crystal & space group & system & method & remark & result \\
\hline
CoCu$_{2}$ & P$\bar{6}$m2, no. 187 & - & hybrid DFT (HSE06) & - & calculated band-gap energy 0.00 eV \\
CaTi2O4 & Cmcm & - & SG4 & - & electronic DOS in a window of about ±0.4 eV centered on the Fermi energy 0.423 states/eV per atom \\
Ge$_{3}$Si$_{3}$VW$_{2}$ & I4mm, no. 107 & - & DFT (PBEsol) & - & electronic DOS in a window of about ±0.4 eV centered on the Fermi energy 0.286 states/eV per atom \\
M'-LuO$_{4}$Ta & - & - & DD-r²SCANH & - & calculated largest energy gap near the Fermi level 6.404 eV; calculated E$_{gap}$ (HOMO-LUMO) 6.404 eV \\
WZn$_{6}$ & Fm$\bar{3}$m, no. 225 & neutral missing tungsten atom, 28-atom cell & DFT-LDA & - & electronic DOS in a window of about ±0.4 eV centered on the Fermi energy 0.284 states/eV per atom \\
CaLaPd4Ga2 & P-6m2 & (11-20) surface, 4.4 Å film & hybrid DFT (HSE06) & doubtful: it includes the strain energy of another functional's geometry & surface energy γ 1.01 J/m2 \\
O$_{6}$Pt$_{2}$Sn & C2/m, no. 12 & - & DFT-LDA & - & ΔH$_{f}$ -1.14 eV atom⁻¹ \\
Ba2AuP & R3m & (11-20) surface, 6.8 Å film & DFT-LDA & - & calculated band-gap energy 0.64 eV \\
TiNiP & Pnma & Al substituting for Ni, 1 in 8 & r²SCAN+rVV10 & - & electronic DOS in a window of about ±0.4 eV centered on the Fermi energy 0.573 states/eV per atom \\
Ti2FeRh5B2 & P4/mbm & neutral Rh vacancy (4-fold site), 40-atom cell & DFT (PBEsol) & - & electronic DOS in a window of about ±0.4 eV centered on the Fermi energy 0.706 states/eV per atom; maximum local spin moment 3.101 Bohr magnetons \\
GaNiSc$_{2}$ & P4/mmm, no. 123 & neutral nickel antisite on the gallium site, 32-atom cell & DFT (r2SCAN) & - & electronic DOS in a window of about ±0.4 eV centered on the Fermi energy 0.599 states/eV per atom \\
Ag$_{2}$O$_{4}$SnZn & Pc, no. 7 & - & hybrid DFT (HSE06) & - & mean separation ⟨d⟩ between tin and its 4 closest neighbors 1.957 Å \\
Ga$_{2}$Mg$_{3}$PtY$_{3}$ & P31m, no. 157 & neutral missing yttrium atom, 27-atom cell & HISS & - & electronic DOS in a window of about ±0.4 eV centered on the Fermi energy 0.596 states/eV per atom \\
Br$_{6}$Ga$_{2}$Ra & - & neutral missing radium atom in a sheet, 36-atom cell & MS1 & - & calculated largest energy gap near the Fermi level 3.187 eV; calculated E$_{gap}$ (HOMO-LUMO) 0.037 eV \\
BaIn$_{2}$Mg$_{2}$Sr$_{2}$ & R$\bar{3}$m, no. 166 & - & hybrid DFT (HSE06) & - & electronic DOS in a window of about ±0.2 eV centered on the Fermi energy 0.300 states/eV per atom \\
CuAu-type NiPt & - & ruthenium dopant on a platinum site, 1 in 16 & DFT (PBEsol) & - & electronic DOS in a window of about ±0.4 eV centered on the Fermi energy 1.598 states/eV per atom; spin polarization P close to the Fermi level -18.81 %; M$_{tot}$ per cell 11.63 Bohr magnetons; maximum local spin moment 0.540 Bohr magnetons \\
Rb2TeCl2Br4 & I4/m & (101) surface, 18.3 Å film & HSEsol+SOC & - & calculated lowest direct band-gap energy E$_{dir}$ 2.767 eV \\
Ti4AuGaC2 & P-6m2 & (11-20) surface, 6.1 Å film & DFT (r2SCAN) & - & mean nearest-neighbour distance 2.201 Å; slab thickness between the outermost nuclei 4.531 Å; minimum distance between any two atoms 1.971 Å \\
Al$_{5}$GaSe$_{6}$ & Cm, no. 8 & - & HSE06+D3 & - & calculated band-gap energy 2.05 eV \\
Al$_{5}$Cu$_{4}$Ru & Cm, no. 8 & neutral copper antisite on the aluminum site (next to 3 Al, 7 Cu and 1 Ru), 30-atom cell & DFT (r2SCAN) & - & electronic DOS in a window of about ±0.4 eV centered on the Fermi energy 0.335 states/eV per atom \\
CSV$_{2}$ & R$\bar{3}$m, no. 166 & neutral missing carbon atom, 28-atom cell, from the pure elements & MACE-MPA-0 (machine-learned potential) & - & E$_{f}$ 1.48 eV \\
As$_{5}$Ga$_{3}$In$_{4}$P$_{2}$ & Cm, no. 8 & germanium dopant on a phosphorus site (site 2 of 2), 1 in 6 & hybrid DFT (HSE06) & - & calculated largest energy gap near the Fermi level 0.484 eV; calculated E$_{gap}$ (HOMO-LUMO) 0.000 eV \\
Mg3PtPd2 & P4/mmm & (101) surface, 11.5 Å film & hybrid DFT (HSE06) & - & electronic DOS in a window of about ±0.2 eV centered on the Fermi energy 0.265 states/eV per atom \\
Ca$_{3}$N$_{8}$Ta$_{3}$W & R$\bar{3}$m, no. 166 & carbon dopant on a nitrogen site (6-fold site), 1 in 16 & DFT (r2SCAN) & - & electronic DOS in a window of about ±0.4 eV centered on the Fermi energy 0.349 states/eV per atom \\